Rb₄BaSb₂ [R3̄m], element: Ba
functional: r²SCAN+rVV10, harmonic
lowest optical phonon at Γ (negative if imaginary) by r2SCAN: 27 cm⁻¹
highest phonon at Γ without the LO shift by r2SCAN: 118 cm⁻¹
lowest phonon among the waves that double the cell (negative if imaginary) by r2SCAN: -31 cm⁻¹
most imaginary phonon (negative, or 0 if there is none) by r2SCAN: -31 cm⁻¹
top of the phonon spectrum by r2SCAN: 127 cm⁻¹

Li₂ZnMo₂N₄ [R3̄m]
functional: r²SCAN, harmonic
lowest optical phonon at Γ (negative if imaginary) by r2SCAN: 86 cm⁻¹
highest phonon at Γ without the LO shift by r2SCAN: 770 cm⁻¹
lowest phonon among the waves that double the cell (negative if imaginary) by r2SCAN: 48 cm⁻¹
most imaginary phonon (negative, or 0 if there is none) by r2SCAN: 0 cm⁻¹
top of the phonon spectrum by r2SCAN: 770 cm⁻¹
mean phonon frequency by r2SCAN: 444 cm⁻¹

KIrTe₂ [P3̄m1], element: Te
functional: r²SCAN+rVV10, harmonic
lowest optical phonon at Γ (negative if imaginary) by r2SCAN: 98 cm⁻¹
highest phonon at Γ without the LO shift by r2SCAN: 183 cm⁻¹
lowest phonon among the waves that double the cell (negative if imaginary) by r2SCAN: 29 cm⁻¹
most imaginary phonon (negative, or 0 if there is none) by r2SCAN: 0 cm⁻¹
top of the phonon spectrum by r2SCAN: 186 cm⁻¹
mean phonon frequency by r2SCAN: 131 cm⁻¹

BaVO3F [Pnma]
functional: r²SCAN, harmonic
lowest optical phonon at Γ (negative if imaginary) by r2SCAN: 42 cm⁻¹
highest phonon at Γ without the LO shift by r2SCAN: 995 cm⁻¹
lowest phonon among the waves that double the cell (negative if imaginary) by r2SCAN: 27 cm⁻¹
most imaginary phonon (negative, or 0 if there is none) by r2SCAN: 0 cm⁻¹
top of the phonon spectrum by r2SCAN: 1006 cm⁻¹
mean phonon frequency by r2SCAN: 332 cm⁻¹